## Re3Ru5 (P-6m2)
GGA-PBEsol results
incompressibility: 366 GPa

## ordered TiSi0.5Ge0.5 (Amm2)
GGA-PBEsol results
incompressibility: 146 GPa